1. Si(100)-(2×1) dimer rows capped with one Cl per dimer atom, 3.4 Cl per nm² swapped for F, one impact of a neutral 25 eV Ar atom, incident along the surface normal, on a trajectory passing 1.55 Å from the F atom 1.5 Å above the top and 1.89 Å from the Si atom at the top, substrate at 0 K, depth measured down from the topmost host atom, negative above it: r2SCAN molecular dynamics (remark: one trajectory, not a mean) distance from the projectile to its nearest atom (at 38.6 fs) 2.28 Å, distance from the projectile to its nearest atom (at 45.5 fs) 1.95 Å, distance from the projectile to its nearest atom (at 65 fs) 1.87 Å, distance from the projectile to its nearest atom (at 84.9 fs) 2.07 Å, distance from the projectile to its nearest atom (at 251.6 fs) 2.69 Å, distance from the projectile to its nearest atom (at 374.5 fs) 2.94 Å